DFT results

formula  case  functional  remark  bond length O-Ti [Å]  bond length O-Ti (to the adsorbate) [Å]
TiO₂(001) (anatase, hydroxylated, terminal OH at 4.7 nm⁻²)  surface O atom (bonded to Ti, and to Ti of the adsorbate; 0.3 Å below the adsorbate-free surface's top heavy atom) beside the adsorbed product of the step O-Ti(OiPr)3* + O3 → O-Ti(OiPr)2(OCMe2-OOOH)* (earlier: Ti(OiPr)4 binds at O-H and loses OiPr as iPrOH), θ = 0.78 nm⁻²  r2SCAN+rVV10  the real surface's full reconstruction is left out; the product may have lower forms  1.74  1.87